Computed values

## hydroxylated monoclinic HfO2(-111), with 2.3 terminal OH and 2.3 bridging OH per nm², Cl atom (in AlClHO; bonded to Al) of the adsorbed product of the step O-AlMeCl* + H2O → O-AlCl(OH)* + CH4 (earlier: AlMe2Cl monomer binds at O-H and loses Me as CH4), coverage 0.76 per nm²
r2SCAN+rVV10 results
remark: the product may have lower forms
Cl–Al bond length: 2.10 angstrom
height relative to the topmost heavy atom of the surface before adsorption: 2.5 angstrom